Computed values

## bare (111)-oriented copper surface, surface Cu atom (bonded to 9 Cu, and to Si of the adsorbate; level with the adsorbate-free surface's top heavy atom; Cu-Cu 2.48 to 2.56 Å, Cu-adsorbate Si 2.53 Å; one of 2 alike) beside reacted Si2H6 (split into 2 × SiH3 (on Cu)), adsorbate coverage of 1.14 per nm²
r2SCAN ΔSCF on r2SCAN+rVV10 geometries results
remark: its lab check passed, but had no case like this; other products may be lower
core-level Cu 2p3/2 binding energy (from the Fermi level, calibrated to one measured line): 932.75 eV
core-level Cu 2p3/2 binding-energy shift (relative to the substrate's own line): -0.05 eV
initial-state part of the Cu 2p3/2 shift (relative to the substrate's own line): -0.18 eV
final-state (screening) part of the Cu 2p3/2 shift (relative to the substrate's own line): 0.13 eV